Calculated properties

Formula; Space group; Theory; Remark; Energy of mixing from Li4SrBi2 and Li4CaBi2 in the R-3m structure [meV/atom]
ordered Li₄Sr₀.₅Ca₀.₅Bi₂; P2/m, no. 10; vdW-DF3-opt2; doubtful: it includes the strain energy of another functional's geometry; 3.347